Calculations on trimethylgallium adsorbed on a full inhibitor layer of aniline (bound by aniline → C6H6N* + ½ H2; 4.5 per nm²), less one molecule per cell, on bare TiN(100) slab (lateral cell area 1.78 nm², under 10 Pa of gas) with transition-state theory on optB88-vdW//r2SCAN+rVV10 (remark: not checked against measurements; with estimated vibrations) yield a log10 of the equilibrium fractional coverage by the intact molecule, ignoring reactions (250 °C) of -4.1.

With transition-state theory on optB88-vdW//r2SCAN+rVV10, we obtain for the reaction O-H* + Hf(OiPr)4 → O-Hf(OiPr)3* + iPrOH (Hf(OiPr)4 = tetraisopropoxohafnium) at a full inhibitor layer of (dimethylamino)trimethylsilane (bound by SiMe3(NMe2) + H* → SiC3H9* + C2H7N; 2.5 per nm²), less one molecule per cell, on amorphous HfO2 with 6.7 OH per 100 Å² of surface (lateral cell area 1.19 nm², under 10 Pa of gas) (remark: not checked against measurements; one patch of a glass that a learned potential made; with estimated vibrations) a log10 of the net rate per site in s⁻¹, ignoring competing reactions (150 °C) of 4.1, a log10 of the net rate per site in s⁻¹, ignoring competing reactions (250 °C) of 4.1 and a log10 of the net rate per site in s⁻¹, ignoring competing reactions (350 °C) of 3.9.

Calculations on the reaction OMe* + HfCl4 → Cl* + HfCl3(OMe) on OCH3-terminated α-cristobalite SiO2(101) (4.9 OCH3/nm²) (1.63 nm² surface unit cell) with HSE06-D3(BJ)//r2SCAN+rVV10 (remark: not checked against measurements) yield a reaction energy (from the separated reactants to the adsorbed products) of 0.06 eV, a reaction energy (from the separated reactants to the separated products) of 0.32 eV and a desorption energy of the gaseous product of 0.26 eV.

With transition-state theory on r2SCAN+rVV10, we obtain for HfCl4 adsorbed on a full inhibitor layer of 1,2-ethanedithiol (bound by ethanedithiol → C2H5S2* + ½ H2; 3.4 per nm²), less one molecule per cell, on bare tungsten(110) (1.48 nm² surface unit cell) (remark: not checked against measurements; with estimated vibrations) a Arrhenius activation energy of molecular desorption (250 °C) of 2.58 eV, a log10 of the prefactor of molecular desorption in s⁻¹ (250 °C) of 18.3, a log10 of the rate constant of molecular desorption in s⁻¹ (150 °C) of -12.4, a log10 of the rate constant of molecular desorption in s⁻¹ (250 °C) of -6.5 and a log10 of the rate constant of molecular desorption in s⁻¹ (350 °C) of -2.5.

With transition-state theory on rev-vdW-DF2//r2SCAN+rVV10, we obtain for the reaction [C5H14NSi]* + Cu(hfac)2 → hfac* + [C5H14NSi]Cu(hfac)* (Cu(hfac)2 = bis(hexafluoroacetylacetonato)copper) at a full inhibitor layer of (dimethylamino)trimethylsilane (bound by SiMe3(NMe2) → SiC5H14N* + ½ H2; 1.9 per nm²) on bare ruthenium(0001) (lateral cell area 1.57 nm², under 10 Pa of gas) (remark: not checked against measurements; from a constrained structure, not a true saddle; the adsorbed precursor is ionized, so this holds only at about one per cell; the product can fall back, so it assumes a further step that takes 1 s; with estimated vibrations) a log10 of the net rate per site in s⁻¹, ignoring competing reactions (150 °C) of -1.3, a log10 of the net rate per site in s⁻¹, ignoring competing reactions (250 °C) of -3.4 and a log10 of the net rate per site in s⁻¹, ignoring competing reactions (350 °C) of -5.7.